tetragonal Ba4CuZn intermetallic (P4/mmm, No. 123), (101) surface plane, film thickness 11.5 Å / optB86b-vdW / DOS near E_F (about ±0.2 eV): 1.067 states/eV per atom